First-principles data

r2SCAN meta-GGA predicts that strontium nitride bromide (Sr₂NBr) (space group R3̄m) has a density of 4.56 g/cm³, an energy above competing phases of -110 meV/atom and a cohesive energy of 3.95 eV/atom.
r2SCAN meta-GGA predicts that Ca₂Pd₂Be (space group Immm) has a density of 5.02 g/cm³, an energy above competing phases of 6 meV/atom, a cohesive energy of 3.81 eV/atom and a states at Fermi level of 0.45 per eV per atom.
r²SCAN+rVV10 gives CsTlF₂ (space group C2/c) a density of 6.58 g/cm³, an energy above competing phases of 5 meV/atom and a cohesive energy of 3.63 eV/atom.
r2SCAN meta-GGA gives ScCuSi (space group I4/mmm) a density of 4.79 g/cm³, an energy above competing phases of 106 meV/atom, a cohesive energy of 4.79 eV/atom and a states at Fermi level of 0.58 per eV per atom. Measurements on ScCuSi (TiNiSi type, Pnma) find a density of 4.81 g/cm³ (X-ray density, X-ray diffraction).
r2SCAN meta-GGA predicts that CdZn₃N₂Cl₂ (space group Pc) has a density of 4.57 g/cm³, an energy above competing phases of 37 meV/atom and a cohesive energy of 2.78 eV/atom.
r²SCAN+rVV10 predicts that CuIn₄ (space group P4/mmm) has a density of 7.46 g/cm³, a cohesive energy of 2.94 eV/atom and a states at Fermi level of 0.33 per eV per atom.
GGA-PBEsol gives Zr₂Ni₂In (space group P4/mbm) a density of 8.23 g/cm³ and a states at Fermi level of 0.62 per eV per atom.
r²SCAN+D4 predicts that NbSe₂Cl₂ (space group C2/m) has a density of 4.49 g/cm³ and an energy above competing phases of -4 meV/atom.
r2SCAN meta-GGA predicts that double perovskite Ba₂MgTeO₆ has a density of 6.44 g/cm³, an energy above competing phases of -77 meV/atom and a cohesive energy of 5.03 eV/atom.
r2SCAN meta-GGA predicts that Rb₂BiF₅ (space group P4/mmm) has a density of 4.07 g/cm³ and a cohesive energy of 3.70 eV/atom.
r2SCAN meta-GGA gives magnesium aluminate (MgAl₂O₄) (space group R32) a density of 2.15 g/cm³ and an energy above competing phases of 243 meV/atom. When MgAl2O4 (cubic, Fd-3m) is measured, the density is 3.59 g/cm³ (theoretical density).
r2SCAN meta-GGA predicts that K₂Ca₂NF₃ (space group R3̄m) has a density of 2.84 g/cm³, an energy above competing phases of 13 meV/atom and a cohesive energy of 4.25 eV/atom.
DFT-LDA gives lithium tetraiodoindate (LiInI₄) (space group I4̄) a density of 4.78 g/cm³.
r²SCAN+rVV10 predicts that RaBaNH (space group R3̄m) has a density of 6.52 g/cm³ and a cohesive energy of 3.38 eV/atom.
r2SCAN meta-GGA gives Sc₂Mo₃Ge₄ (space group Pnma) a density of 7.49 g/cm³, an energy above competing phases of -90 meV/atom, a cohesive energy of 5.07 eV/atom and a states at Fermi level of 0.34 per eV per atom.
r²SCAN+rVV10 gives TaTlP₂ (space group I4/mcm) a density of 7.39 g/cm³, an energy above competing phases of 591 meV/atom, a cohesive energy of 4.44 eV/atom and a states at Fermi level of 0.09 per eV per atom.
r²SCAN+rVV10 gives Cs₂CeBr₆ (space group Fm3̄m) a density of 4.43 g/cm³, an energy above competing phases of -58 meV/atom and a cohesive energy of 3.64 eV/atom.
r2SCAN meta-GGA gives RbKAgPS4 (space group I-4) a density of 3.06 g/cm³.
r²SCAN+rVV10 predicts that InGeHSe₄ (space group P2) has a density of 4.77 g/cm³, an energy above competing phases of 95 meV/atom and a cohesive energy of 3.11 eV/atom.
r²SCAN+rVV10 predicts that LaNiSi (space group I4₁md) has a density of 6.18 g/cm³, a cohesive energy of 5.39 eV/atom and a states at Fermi level of 0.80 per eV per atom.
r²SCAN+rVV10 gives Mg₂HgTe₃ (space group Imm2) a density of 5.17 g/cm³, an energy above competing phases of 12 meV/atom and a cohesive energy of 2.71 eV/atom.
r²SCAN+D4 gives PtHfSe₂S₂ (space group R3̄m) a density of 7.12 g/cm³.
r2SCAN meta-GGA predicts that LiSrSnSi (space group Cmcm) has a density of 4.23 g/cm³, an energy above competing phases of 48 meV/atom, a cohesive energy of 3.31 eV/atom and a states at Fermi level of 0.33 per eV per atom.
r2SCAN meta-GGA gives CaPbSn (space group Cmcm) a density of 6.95 g/cm³, an energy above competing phases of 77 meV/atom, a cohesive energy of 3.17 eV/atom and a states at Fermi level of 0.50 per eV per atom.
r2SCAN meta-GGA gives ScAuAl (space group Pnma) a density of 8.06 g/cm³, an energy above competing phases of -88 meV/atom, a cohesive energy of 4.50 eV/atom and a states at Fermi level of 0.52 per eV per atom.
r²SCAN+D3 predicts that SbOBr (space group Pnma) has a density of 4.85 g/cm³.
r2SCAN meta-GGA gives FrUTaO6 (space group P41) (no spin) a density of 7.70 g/cm³.
r2SCAN meta-GGA predicts that TcNiH₂ (space group R3̄m) has a density of 9.04 g/cm³, an energy above competing phases of 131 meV/atom, a cohesive energy of 3.81 eV/atom and a states at Fermi level of 0.69 per eV per atom.
r2SCAN meta-GGA gives BeUO₄ (space group Cmcm) a density of 7.02 g/cm³, an energy above competing phases of 78 meV/atom and a cohesive energy of 6.51 eV/atom.
r²SCAN+rVV10 predicts that Li3PCl6 (space group R3) has a density of 1.65 g/cm³, an energy above competing phases of 100 meV/atom and a cohesive energy of 3.15 eV/atom.
r2SCAN meta-GGA gives zirconium dioxide (ZrO₂) (space group P4̄3m) a density of 6.12 g/cm³, an energy above competing phases of 38 meV/atom and a cohesive energy of 7.50 eV/atom. As measured, ZrO2 (baddeleyite, P21/c) has a density of 5.82 g/cm³ (measured specific gravity, natural mineral). As measured, ZrO2 (monoclinic, P21/c) has a cohesive energy of 7.562 eV per atom (0 K).
r2SCAN meta-GGA gives L12 VRh₃ a density of 11.11 g/cm³, an energy above competing phases of 9 meV/atom, a cohesive energy of 5.66 eV/atom and a states at Fermi level of 0.52 per eV per atom.